LDA (VWN) predicts that ZrNbW<sub>2</sub>Ge<sub>2</sub> (space group P4mm) has a DOS within ~0.2 eV of E<sub>F</sub> of 0.654 states/eV per atom.
LDA+SOC predicts that ZrTaSe<sub>3</sub>Te (space group P3m1) (at 4 GPa) has a DOS within ~0.2 eV of E<sub>F</sub> of 0.732 states/eV per atom.
HISS gives ZnZr<sub>2</sub>N (space group R-3m) a DOS within ~0.2 eV of E<sub>F</sub> of 0.316 states/eV per atom and a mean Fermi velocity ⟨v<sub>F</sub>⟩ of 5.715 10⁵ m/s.
DFT (PBEsol) gives SrMgAg<sub>2</sub>In<sub>2</sub> (space group P-3m1) (applied [1-100]–[0001] shear of +4.5%) a DOS within ~0.2 eV of E<sub>F</sub> of 0.429 states/eV per atom, an energy relative to the unstrained structure of 2.623 meV per atom and a shear stress of 0.801 GPa.
DFT (PBEsol) predicts that MgMnNi4Au2N2 (space group I4/mmm) (biaxially strained by -1% in the (100) plane) (remark: not the ground state) has a DOS within ~0.2 eV of E<sub>F</sub> of 0.534 states/eV per atom, a spin polarization near the Fermi level of -4.86 %, a maximum local spin moment of 2.743 μB, an energy relative to the unstrained structure of 2.073 meV per atom and an average in-plane normal stress (+ tensile, − compressive) of -3.057 GPa.
hybrid DFT (HSE06) predicts that Lu4CS3 (space group I4/mmm) (on the lattice of Sc4CS3) has a DOS within ~0.2 eV of E<sub>F</sub> of 0.199 states/eV per atom.
DFT (PBEsol) gives EuAg<sub>3</sub>Ga (space group I4mm) a DOS within ~0.2 eV of E<sub>F</sub> of 0.993 states/eV per atom, a spin polarization near the Fermi level of 55.78 % and a maximum local spin moment of 6.802 μB.
DFT (PBEsol) gives Ti<sub>6</sub>O (space group P-31m) ((11-20) plane strained biaxially by +2%, remaining dimensions unchanged) a DOS within ~0.2 eV of E<sub>F</sub> of 0.816 states/eV per atom, an energy relative to the unstrained structure of 11.98 meV per atom and an average in-plane normal stress (+ tensile, − compressive) of 6.082 GPa.
DFT (r2SCAN) predicts that Ru<sub>2</sub>Si (space group P-62m) (in the unit cell of Co<sub>2</sub>Si) has a DOS within ~0.2 eV of E<sub>F</sub> of 0.512 states/eV per atom.
DFT-LDA gives ScLiGa<sub>2</sub> (space group R-3m) a DOS within ~0.2 eV of E<sub>F</sub> of 0.368 states/eV per atom and a mean Fermi velocity ⟨v<sub>F</sub>⟩ of 5.052 10⁵ m/s.
WC gives Mn<sub>3</sub>Pt<sub>2</sub> (space group P4/mmm) (uniaxial strain ε = -2% along [100]) (remark: not the ground state; doubtful) a DOS within ~0.2 eV of E<sub>F</sub> of 0.795 states/eV per atom, a spin polarization near the Fermi level of 10.44 % and a maximum local spin moment of 3.782 μB.
DFT-LDA predicts that CaLaCoNi (space group Amm2) has a DOS within ~0.2 eV of E<sub>F</sub> of 0.536 states/eV per atom and a mean Fermi velocity ⟨v<sub>F</sub>⟩ of 2.027 10⁵ m/s.
HSE12s predicts that CoCu<sub>2</sub>In<sub>2</sub> (space group P3m1) (at 8 GPa) (remark: doubtful: the run may have ended in a false, metastable or unconverged electronic or spin state) has a DOS within ~0.2 eV of E<sub>F</sub> of 0.353 states/eV per atom, a spin polarization near the Fermi level of -48.83 % and a maximum local spin moment of 2.428 μB.
DFT (PBEsol) gives Cr<sub>3</sub>Ge (space group Pm-3n) a DOS within ~0.2 eV of E<sub>F</sub> of 0.744 states/eV per atom.
DFT (r2SCAN) gives HfZr<sub>2</sub>Rh (space group P4/mmm) a DOS within ~0.2 eV of E<sub>F</sub> of 1.023 states/eV per atom and a mean Fermi velocity ⟨v<sub>F</sub>⟩ of 2.967 10⁵ m/s.
DFT (r2SCAN) predicts that Si<sub>2</sub>CGe (space group P6<sub>3</sub>mc) has a DOS within ~0.2 eV of E<sub>F</sub> of 0.145 states/eV per atom.
DFT (PBEsol) predicts that Sc2AsSe (space group R-3m) (on the lattice of Sc2AsS) has a DOS within ~0.2 eV of E<sub>F</sub> of 0.370 states/eV per atom, a mean Fermi velocity ⟨v<sub>F</sub>⟩ of 6.375 10⁵ m/s, an isotropically averaged Drude plasma energy of 5.185 eV, a bare in-plane plasma frequency ω<sub>p</sub>,ab of 5.273 eV, a Drude plasma energy ħω_p along the c axis of 5.006 eV and a directionally averaged resistivity–mean free path product of 13.28 10⁻¹⁶ Ω m².
rMGGAC gives BiCu<sub>2</sub>Sn<sub>4</sub> (space group R-3m) (remark: doubtful) a DOS within ~0.2 eV of E<sub>F</sub> of 0.432 states/eV per atom.
DFT-LDA gives RuCu<sub>3</sub>Al<sub>4</sub> (space group Cmmm) a DOS within ~0.2 eV of E<sub>F</sub> of 0.332 states/eV per atom.
r2SCAN+D3(BJ) predicts that MoSi2-type Ti2Pd (space group I4/mmm) (-3% biaxial strain in the (100) plane) has a DOS within ~0.2 eV of E<sub>F</sub> of 0.626 states/eV per atom, a mean Fermi velocity ⟨v<sub>F</sub>⟩ of 4.162 10⁵ m/s, an energy relative to the unstrained structure of 22.30 meV per atom and an average in-plane normal stress (+ tensile, − compressive) of -7.609 GPa.
hybrid DFT (HSE06) gives MgTiPtPd (space group F-43m) a DOS within ~0.2 eV of E<sub>F</sub> of 0.543 states/eV per atom, a mean Fermi velocity ⟨v<sub>F</sub>⟩ of 5.306 10⁵ m/s, a Voigt–Reuss–Hill shear modulus of 35.31 GPa, an isotropic Young's modulus in the Voigt–Reuss–Hill (VRH) scheme of 98.49 GPa, an elastic stiffness coefficient c<sub>11</sub> of 169.7 GPa and an elastic stiffness coefficient c<sub>12</sub> of 149.2 GPa.
DFT (r2SCAN) gives B<sub>4</sub>N<sub>2</sub>PAs (space group P3m1) (at 3 GPa) a DOS within ~0.2 eV of E<sub>F</sub> of 0.049 states/eV per atom.
DFT-LDA gives Co<sub>3</sub>PdC (space group Pm-3m) a DOS within ~0.2 eV of E<sub>F</sub> of 1.160 states/eV per atom, a spin polarization near the Fermi level of -49.13 % and a maximum local spin moment of 0.938 μB.
DFT (r2SCAN) gives RbKPb<sub>2</sub>Sb<sub>2</sub> (space group P4mm) a DOS within ~0.2 eV of E<sub>F</sub> of 0.331 states/eV per atom.